DFT results

Task: estimate the r2SCAN result for SiC in P6₃mc (4H, (0001)[1-100] shear, all other stress components relaxed).
Answer: length of the most stretched Si–C bond at 17.5% shear strain 1.927 Å, length of the most stretched Si–C bond at 21% shear strain 1.948 Å, length of the most stretched Si–C bond at 24.5% shear strain 1.978 Å, length of the most stretched Si–C bond at 28% shear strain 2.021 Å, length of the most stretched Si–C bond at 28.9% shear strain 2.047 Å and length of the most stretched Si–C bond at 29.3% shear strain 2.084 Å